Simulation summary

Crystal, System, Functional, Conduction band minimum below the vacuum level [eV]
ferruccite (sodium tetrafluoroborate), "(001) surface plane, 13.7 Å film", r²SCAN, 0.87